When Cu5CaK5O6 (C2/m, #12) is calculated with r2SCAN+U, the elastic shear modulus is 20 GPa and the E-modulus is 52 GPa.